Simulation summary

Calculations on F$_{O}$ in NbLi$_{3}$O$_{4}$ (I-43m) (24g site at (0.12, 0.12, 0.64)) with DFT-HSE06 yield a trap level E$_{t}$ − E$_{v}$ (1+/0) of 4.42 eV, a trap depth E$_{c}$ − E$_{t}$ (1+/0) of 1.22 eV, a trap level E$_{t}$ − E$_{v}$ (0/1-) of 4.79 eV and a trap depth E$_{c}$ − E$_{t}$ (0/1-) of 0.86 eV.
Calculations on the C$_{N}$–v$_{O}$ complex in sinoite (Si$_{2}$N$_{2}$O) with DFT-r2SCAN yield a trap level E$_{t}$ − E$_{v}$ (2+/1+) of -0.04 eV, a trap level E$_{t}$ − E$_{v}$ (1+/0) of 1.16 eV, a trap level E$_{t}$ − E$_{v}$ (0/1-) of 2.07 eV and a trap level E$_{t}$ − E$_{v}$ (1-/2-) of 5.68 eV.
Calculations on N$_{O}$ in Nb$_{2}$ZnBa$_{3}$O$_{9}$ (P-3m1) (Wyckoff position 6i (0.17, 0.83, 0.68)) with DFT-HSE06 (remark: further charges may be stable) yield a trap level E$_{t}$ − E$_{v}$ (3+/2+) of 1.39 eV, a trap depth E$_{c}$ − E$_{t}$ (3+/2+) of 2.96 eV, a trap level E$_{t}$ − E$_{v}$ (2+/1-) of 1.79 eV and a trap depth E$_{c}$ − E$_{t}$ (2+/1-) of 2.56 eV.
With r2SCAN+rVV10 with HSE06 band edges, we obtain for Na vacancy in Na2AuSb (Cmcm) a trap level E$_{t}$ − E$_{v}$ (0/1-) of 0.01 eV and a trap depth E$_{c}$ − E$_{t}$ (0/1-) of 0.65 eV.
Calculations on Ni$_{Sn}$ in Sn$_{2}$Zn$_{2}$As$_{3}$N (C2) with r2SCAN with HSE06 band edges yield a trap level E$_{t}$ − E$_{v}$ (0/1-) of 0.15 eV and a trap depth E$_{c}$ − E$_{t}$ (0/1-) of 0.14 eV.
Calculations on Bi$_{Sc}$ in ScBiS$_{3}$ (P2$_{1}$/m) with DFT-HSE06 (remark: further charges may be stable) yield a trap level E$_{t}$ − E$_{v}$ (1+/0) of 0.00 eV and a trap depth E$_{c}$ − E$_{t}$ (1+/0) of 1.81 eV.
Calculations on C$_{As}$ in chalcopyrite CdSiAs$_{2}$ (I-42d) with r2SCAN with HSE06 band edges yield a trap level E$_{t}$ − E$_{v}$ (0/1-) of 0.02 eV and a trap depth E$_{c}$ − E$_{t}$ (0/1-) of 1.41 eV.
Calculations on v$_{Ag}$ in AlAgTeSe (I2$_{1}$2$_{1}$2$_{1}$) with DD-RSH-CAM yield a trap level E$_{t}$ − E$_{v}$ (0/1-) of 0.10 eV and a trap depth E$_{c}$ − E$_{t}$ (0/1-) of 2.42 eV.
With r2SCAN with HSE06 band edges, we obtain for N$_{O}$ in RbH$_{2}$PO$_{3}$ (P2$_{1}$/c) (4e site (0.33, 0.13, 0.76)) a trap level E$_{t}$ − E$_{v}$ (3+/1+) of 0.65 eV, a trap depth E$_{c}$ − E$_{t}$ (3+/1+) of 7.45 eV, a trap level E$_{t}$ − E$_{v}$ (0/1-) of 3.90 eV and a trap depth E$_{c}$ − E$_{t}$ (0/1-) of 4.20 eV.
With r2SCAN with HSE06 band edges, we obtain for v$_{Na}$ in Na$_{8}$GeAs$_{4}$ (Fd-3m) (Wyckoff position 16c at (0, 0, 0)) (remark: further charges may be stable) a trap level E$_{t}$ − E$_{v}$ (3+/0) of 0.09 eV, a trap depth E$_{c}$ − E$_{t}$ (3+/0) of 0.61 eV, a trap level E$_{t}$ − E$_{v}$ (0/1-) of 0.38 eV and a trap depth E$_{c}$ − E$_{t}$ (0/1-) of 0.32 eV.
With DFT-HSE06, we obtain for N on S's site in CsCuS4 (P212121) (site 4a at 0.15 0.36 0.85) a trap level E$_{t}$ − E$_{v}$ (1+/0) of 0.49 eV, a trap depth E$_{c}$ − E$_{t}$ (1+/0) of 2.35 eV, a trap level E$_{t}$ − E$_{v}$ (0/1-) of 1.68 eV and a trap depth E$_{c}$ − E$_{t}$ (0/1-) of 1.17 eV.
With DFT-HSE06, we obtain for Sn$_{i}$ in spinel Sn$_{3}$N$_{4}$ (remark: further charges may be stable) a trap level E$_{t}$ − E$_{v}$ (4+/3+) of 1.52 eV, a trap depth E$_{c}$ − E$_{t}$ (4+/3+) of 0.12 eV, a trap level E$_{t}$ − E$_{v}$ (3+/2+) of 1.57 eV, a trap depth E$_{c}$ − E$_{t}$ (3+/2+) of 0.07 eV, a trap level E$_{t}$ − E$_{v}$ (2+/1+) of 1.60 eV and a trap depth E$_{c}$ − E$_{t}$ (2+/1+) of 0.03 eV.
Calculations on P$_{N}$ in beta-Ge$_{3}$N$_{4}$ (Wyckoff position 6h (0.33, 0.3, 0.25)) with r2SCAN with HSE06 band edges yield a trap level E$_{t}$ − E$_{v}$ (2+/1+) of 0.02 eV, a trap depth E$_{c}$ − E$_{t}$ (2+/1+) of 3.68 eV, a trap level E$_{t}$ − E$_{v}$ (1+/0) of 1.03 eV and a trap depth E$_{c}$ − E$_{t}$ (1+/0) of 2.67 eV.
With DFT-HSE06, we obtain for the C$_{O}$–Si$_{Al}$ complex in corundum (Al$_{2}$O$_{3}$) (remark: the host may rearrange around C_O–Si_Al(+7); C_O–Si_Al(+7) may not be converged; C_O–Si_Al(+5) has rearranged away from the named sites; C_O–Si_Al(+5) may not be converged; the host may rearrange around C_O–Si_Al(+5)) a trap level E$_{t}$ − E$_{v}$ (7+/5+) of 0.55 eV and a trap depth E$_{c}$ − E$_{t}$ (7+/5+) of 7.55 eV.
Calculations on Br on S's site in PtS (P42/mmc) with r2SCAN with HSE06 band edges (remark: further charges may be stable) yield a trap level E$_{t}$ − E$_{v}$ (1+/0) of 1.63 eV and a trap depth E$_{c}$ − E$_{t}$ (1+/0) of 0.02 eV.
With DFT-r2SCAN, we obtain for Al on Hf's site next to Y on Hf's site in HfZrO4 (Pc) (an ordered alloy) (remark: the host may rearrange around Al_Hf–Y_Hf(0)) a trap level E$_{t}$ − E$_{v}$ (0/2-) of 0.63 eV.